Computed values

[r2SCAN] La3CuAu2In3 (#189): quadrupole coupling size (Au) = 351 MHz, highest NQR line (Au) = 175 MHz